Computed values

According to r2SCAN, the (11-20) surface of Cd2PCl [P3m1] (6.4 Å film) has an electron affinity (EA) of 4.10 eV.

According to MACE-MPA-0 (machine-learned potential), the (100) surface plane of SrAl₄ [No. 139] (4.4 Å film) has a surface energy per unit area of 0.85 J/m^2.

At the PBEsol level, the (001) surface plane of Hf₂TiC₃ [No. 71] (4.8 Å film) shows a work function Φ of 3.57 eV.

According to PBE+D3(BJ), Sb₄SeTe₅ [No. 12] has a cell parameter a of 7.327 Å, a b-axis lattice constant of 4.230 Å and a unit-cell edge length c of 19.86 Å.